DFT results

When antipolar orthorhombic (Pbca) ZrO2 with V on 12.5% of the cation sites and charge-compensating vacancies on 3.12% of the cation sites (no applied stress, one SQS realization with cell contents Zr27V4O64) is calculated with r2SCAN+rVV10 (remark: not checked against measurements), the min(a_pc, b_pc, c_pc) is 4.981 Å, the intermediate pseudo-cubic cell parameter is 5.074 Å and the pseudocubic long-axis length is 5.230 Å. We ran DFT-PBEsol on antipolar orthorhombic (Pbca) HfO2 with Yb on 12.5% of the cation sites and compensating vacancies on 3.12% of the O sites (stress-free, one quasi-random Hf28Yb4O62 cell) (remark: not checked against measurements) and found that its min(a_pc, b_pc, c_pc) is 5.031 Å, its intermediate pseudo-cubic cell parameter is 5.097 Å and its pseudocubic long-axis length is 5.232 Å.